{"formula": "Sc5Zr2Ta3Os10", "sg": "R3m", "case": "(01-15) surface", "xc": "r2SCAN", "surface energy [J/m2]": 3.0}